Within DFT-PBEsol, Al3Ga5P2Sb6 in Pm is found to have a ΔHf of -0.14 eV atom⁻¹.